DFT results

Q: What does r²SCAN give for Sc6AsTe3S2 in C2/m?
A: The unscreened plasma energy of free electrons is 2.74 eV, the least unscreened plasma energy over polarisations is 1.60 eV, the lowest plasmon is 17.73 eV, the sunlight absorbed by an opaque piece is 56 %, the daylight through a 10 nm film is 47 % and the width of hyperbolic range is 0.54 eV.

Q: What does r²SCAN give for Hf4C2SbTe in P-6m2?
A: The unscreened plasma energy of free electrons is 3.82 eV, the least unscreened plasma energy over polarisations is 2.72 eV, the lowest plasmon is 19.43 eV, the plasmonic quality −ε1/ε2 at 633 nm is 0.15, the sunlight absorbed by an opaque piece is 46 % and the daylight through a 10 nm film is 35 %.

Task: estimate the r²SCAN result for AlNiCoSc2 in Imm2.
Answer: unscreened plasma energy of free electrons 4.25 eV, least unscreened plasma energy over polarisations 2.71 eV, lowest plasmon 14.40 eV, sunlight absorbed by an opaque piece 41 %, daylight through a 10 nm film 22 % and width of hyperbolic range 0.00 eV

Q: What does r²SCAN give for Sc2Sb in P4/nmm?
A: The unscreened plasma energy of free electrons is 2.92 eV, the least unscreened plasma energy over polarisations is 1.66 eV, the lowest plasmon is 15.27 eV, the sunlight absorbed by an opaque piece is 55 %, the daylight through a 10 nm film is 43 % and the width of hyperbolic range is 0.00 eV.

Task: estimate the r²SCAN result for ZrFe5 in P6/mmm.
Answer: unscreened plasma energy of free electrons 4.47 eV, least unscreened plasma energy over polarisations 4.21 eV, lowest plasmon 9.24 eV, plasmonic quality −ε1/ε2 at 633 nm 0.15, sunlight absorbed by an opaque piece 40 % and daylight through a 10 nm film 22 %

Task: estimate the r²SCAN result for Y4Mg3Ir2 in P2/m.
Answer: unscreened plasma energy of free electrons 3.23 eV, least unscreened plasma energy over polarisations 3.03 eV, lowest plasmon 12.70 eV, plasmonic quality −ε1/ε2 at 633 nm 0.25, sunlight absorbed by an opaque piece 40 % and daylight through a 10 nm film 29 %

Task: estimate the r²SCAN result for GaSc2S4 in Fd-3m.
Answer: unscreened plasma energy of free electrons 2.36 eV, lowest plasmon 1.48 eV, width of clear window above plasmon 0.00 eV, sunlight absorbed by an opaque piece 73 %, daylight through a 10 nm film 87 % and mean interband ε2 from 800 to 2500 nm 4.8

Task: estimate the r²SCAN result for Pt3IrZr2Si4 in P-4m2.
Answer: unscreened plasma energy of free electrons 2.53 eV, least unscreened plasma energy over polarisations 1.90 eV, lowest plasmon 20.67 eV, sunlight absorbed by an opaque piece 49 %, daylight through a 10 nm film 18 % and width of hyperbolic range 0.00 eV

Task: estimate the r²SCAN result for GaInAu2Y in P4/nmm.
Answer: unscreened plasma energy of free electrons 5.65 eV, lowest plasmon 11.74 eV, plasmonic quality −ε1/ε2 at 633 nm 0.24, sunlight absorbed by an opaque piece 38 %, daylight through a 10 nm film 32 % and width of hyperbolic range 0.00 eV

Q: What does r²SCAN give for TaNb14Al in P4/mmm?
A: The unscreened plasma energy of free electrons is 5.70 eV, the lowest plasmon is 20.98 eV, the plasmonic quality −ε1/ε2 at 633 nm is 0.59, the sunlight absorbed by an opaque piece is 31 %, the daylight through a 10 nm film is 25 % and the width of hyperbolic range is 0.00 eV.

Q: What does r²SCAN give for Ti3ON in R3c?
A: The unscreened plasma energy of free electrons is 3.08 eV, the least unscreened plasma energy over polarisations is 2.99 eV, the lowest plasmon is 13.72 eV, the sunlight absorbed by an opaque piece is 45 %, the daylight through a 10 nm film is 25 % and the width of hyperbolic range is 0.00 eV.

Q: What does r²SCAN give for Ba2Au3Ga in Pmm2?
A: The unscreened plasma energy of free electrons is 3.77 eV, the least unscreened plasma energy over polarisations is 3.26 eV, the lowest plasmon is 7.63 eV, the plasmonic quality −ε1/ε2 at 633 nm is 0.57, the sunlight absorbed by an opaque piece is 43 % and the daylight through a 10 nm film is 44 %.

Task: estimate the r²SCAN result for MgLa2Ba in P4mm.
Answer: unscreened plasma energy of free electrons 2.54 eV, least unscreened plasma energy over polarisations 2.39 eV, lowest plasmon 8.96 eV, plasmonic quality −ε1/ε2 at 633 nm 0.61, sunlight absorbed by an opaque piece 35 % and daylight through a 10 nm film 32 %

Task: estimate the r²SCAN result for Zr2ScAs2 in P4/mbm.
Answer: unscreened plasma energy of free electrons 1.92 eV, least unscreened plasma energy over polarisations 1.39 eV, lowest plasmon 18.26 eV, sunlight absorbed by an opaque piece 50 %, daylight through a 10 nm film 27 % and width of hyperbolic range 0.00 eV

Task: estimate the r²SCAN result for Ba2Pd4GaGe3 in P-4m2.
Answer: unscreened plasma energy of free electrons 4.20 eV, least unscreened plasma energy over polarisations 3.11 eV, lowest plasmon 12.11 eV, plasmonic quality −ε1/ε2 at 633 nm 0.84, sunlight absorbed by an opaque piece 35 % and daylight through a 10 nm film 40 %

Q: What does r²SCAN+U+rVV10 give for PdCu2K3Br9 in P-3m1?
A: The unscreened plasma energy of free electrons is 1.81 eV, the lowest plasmon is 2.54 eV, the width of clear window above plasmon is 0.00 eV, the plasmonic quality −ε1/ε2 at 633 nm is 0.63, the sunlight absorbed by an opaque piece is 61 % and the daylight through a 10 nm film is 78 %.